Compound & Symmetry & System & Functional & Remark & Result \\
\hline
bare Co(0001) & - & Si atom (in C6H18N3Si; bonded to 3 N, and to 3 Co of the surface) of reacted SiH(NMe2)3 (split into C6H18N3Si (on Co) and H (on Co)), coverage 1.19 per nm² & r2SCAN ΔSCF on r2SCAN+rVV10 geometries & not checked against measurements; other products may be lower & core-level Si 2p3/2 binding-energy shift (relative to Si bonded to H and 3 N in gaseous SiH(NMe2)3, after adding the adsorbate-free surface's work function) -0.54 eV; initial-state part of the Si 2p3/2 shift (relative to Si bonded to H and 3 N in gaseous SiH(NMe2)3, after adding the adsorbate-free surface's work function) 2.19 eV; final-state (screening) part of the Si 2p3/2 shift (relative to Si bonded to H and 3 N in gaseous SiH(NMe2)3, after adding the adsorbate-free surface's work function) -2.73 eV \\
diamond cubic silicon & No. 227 & boron at an interstitial site, total magnetic moment 0 μB for q = +1 and 1 μB for q = 0 & DD-r2SCAN & one charge is never the lowest (negative U) & ΔQ in the one-dimensional configuration coordinate diagram (+1/0) 4.77 amu^½ Å; largest atomic displacement between the +1 and 0 charge states 0.58 Å \\
bare W(110) & - & reaction AcOH → C2H3O2* + H* (by C-H scission; AcOH = acetic acid), 1.13 nm² cell, gas at 10 Pa & transition-state theory on rev-vdW-DF2//r2SCAN+rVV10 & this method missed its lab check on sticking probabilities; the adsorbed molecule has a nearly broken bond & log10 of the rate constant from the adsorbed state in s⁻¹ at 250 °C 5.8 \\
bixbyite indium(III) oxide & - & zinc–hydrogen defect pair (Zn$_\text{In}$–H$_\text{i}$), charge 0, on the In site with 6 O at 2.13 to 2.23 Å, atom: O with 1 H at 1.01 Å, 3 In at 2.22 to 2.50 Å, 1 Zn at 2.38 Å and 1 O at 2.61 Å, 1.0 Å from the defect & r2SCAN ΔSCF & such values missed their lab check & ΔE$_B$(O 1s) relative to the perfect crystal 1.27 eV; initial-state term of ΔE$_B$(O 1s) (defective minus perfect crystal) 0.70 eV; final-state contribution to the O 1s core-level shift relative to the perfect crystal 0.57 eV \\
amorphous In-Ga-O with In:Ga = 1:5 & - & O atom (bonded to 1 In and 2 Ga at 1.84 to 2.15 Å), pristine structure from quench run 2 & HSE06 on r2SCAN geometries & such values missed their lab check; a learned potential made the glass & C_Q(¹⁷O) 4.79 MHz \\
amorphous HfO2 with 6.7 OH per nm² & - & reaction [C2H3O2]* + HfCp2Me2 → Me* + [C2H3O2]Hf(C5H5)2Me* (HfCp2Me2 = bis(cyclopentadienyl)dimethylhafnium) at a full inhibitor layer of acetic acid (bound by AcOH + OH* → C2H3O2* + H2O; 6.7 per nm²), 1.19 nm² cell, gas at 10 Pa & transition-state theory on HSE06-D3(BJ)//r2SCAN+rVV10 & not checked against measurements; from a constrained structure, not a true saddle; one patch of a glass that a learned potential made; with estimated vibrations & Arrhenius parameter E$_a$ for the rate constant from the adsorbed state at 250 °C 1.86 eV; log10 of the rate constant from the adsorbed state in s⁻¹ at 250 °C -6.6; decadic logarithm of the reverse reaction rate constant, k in s⁻¹, at 250 °C 11.9; log10(r$_{fwd}$ / s⁻¹) per site at 250 °C, reverse reaction neglected -13.4 \\
second intermediate in the aqueous cleavage of the Si-O bond of Si(OSiH3)(OH)2-OSiH3 (a cluster model of SiO2) by HF with H3PO4 & - & 3 further explicit waters, etchant at 1 mol/L, its parts already together, associative path; at this point: adduct & ωB97M-V/SMD//B3LYP-D4 & - & Wiberg bond index of the Si–O bond to the leaving group 0.39; net atomic charge of the silicon centre from intrinsic atomic orbitals 1.92 e; partial charge on the leaving oxygen from intrinsic atomic orbital analysis -0.85 e; Si-F Wiberg bond order (new bond) 0.52 \\
the gas-phase reaction CuCp(py) → CuCp + pyridine & - & py: pyridine & a collision-limit estimate on PBE0-D3(BJ) & not checked against measurements & log₁₀ of the upper-bound high-pressure-limit rate coefficient in s⁻¹ at 200 °C -0.9; log₁₀ of the upper-bound high-pressure-limit rate coefficient in s⁻¹ at 300 °C 2.2; log₁₀ of the upper-bound high-pressure-limit rate coefficient in s⁻¹ at 400 °C 4.4 \\